Calculated properties

formula & symmetry & method & result \\
\hline
Cs2TiF6 & P-3m1 & r²SCAN & shortest Ti–F bond length 1.88 Å; shortest Cs–F bond length 3.14 Å \\
LiAg$_{2}$ZnCl$_{6}$ & No. 1 & r²SCAN & imaginary part of the interband dielectric function at 0.5 eV 1.3; imaginary part of the interband dielectric function at 0.75 eV 1.9; imaginary part of the interband dielectric function at 1 eV 1.1; imaginary part of the interband dielectric function at 1.25 eV 1.2; imaginary part of the interband dielectric function at 1.5 eV 0.89; imaginary part of the interband dielectric function at 2 eV 2.1 \\
CsTlO & C2/m & r2SCAN+rVV10 & average Bader volume of Cs 35.0 Å3; average Bader volume of Tl 32.5 Å3; average Bader volume of O 14.8 Å3 \\
Sr$_{3}$MoN$_{4}$ & No. 31 & r²SCAN & B/G ratio 5.09; longitudinal sound velocity 4.65 km s⁻¹; transverse elastic wave velocity v$_{t}$ 1.83 km s⁻¹; average speed of sound 2.08 km s⁻¹; Debye temperature 231 K; κ$_{L}$,min 0.64 W/m-K \\